DFT results

## SrTl3, (111) film, about 8 Å thick, with Ca for the outermost Sr
PBEsol results
work function: 3.55 eV

## HfAu4Ga(100) slab [Cmmm], film thickness 9.8 Å
TASK results
density of states within about 0.2 eV of the Fermi level: 0.384 states/eV per atom

## MgZrNi2Bi2 [Fdd2], tantalum-on-zirconium substitution (TaZr), substitution level 1/4
HSE06 results
calculated widest gap near the Fermi level: 0.325 eV
calculated gap between filled and empty levels: 0.000 eV

## ordered In0.875Ga0.125Se0.625S0.375 [P3m1], aluminum-on-indium substitution (AlIn) (site 1 of 7), dopant: Al, 4.76%
GW (G₀W₀@r2SCAN) results
calculated widest gap near the Fermi level: 1.439 eV
calculated gap between filled and empty levels: 1.439 eV

## SmTl [Pm-3m], neutral Sm vacancy, 32-atom cell
PBEsol results
mean outward shift of the defect site's first shell of neighbours: -0.190 Å
largest shift of a host atom: 0.190 Å

## HfSSe [Cm], sheet, 1 layer
HSE06+D3 results
calculated band gap: 1.54 eV

## Nb2PtSi2 [C2/m], gold-on-platinum substitution (AuPt), substitution level 1/6
r2SCAN+rVV10 results
remark: doubtful: it includes the strain energy of another functional's geometry
substitution energy: 1.74 eV

## AgCu2MnSe4 [I-42m]
PBEsol results
energy of formation: -0.15 eV per atom

## CoPt3Cu3 [R3m]
PBEsol results
density of states within about 0.2 eV of the Fermi level: 0.920 states/eV per atom
spin polarisation near the Fermi level: -25.53 %
largest spin moment on one atom: 1.659 μB

## ordered Cd0.75Zn0.25S0.125Se0.875 [P3m1]
HSE06 results
calculated widest gap near the Fermi level: 1.606 eV
calculated gap between filled and empty levels: 1.606 eV

## TiMo2Al8 [Cm], chromium-on-molybdenum substitution (CrMo) (next to 12 Al), substitution level 1/10
HSE06 results
density of states within about 0.4 eV of the Fermi level: 0.302 states/eV per atom

## Sb2S2Se [C2/m], arsenic-on-sulfur substitution (AsS) (3-fold site), substitution level 1/12
r2SCAN+rVV10 results
remark: doubtful: it includes the strain energy of another functional's geometry
substitution energy: 1.33 eV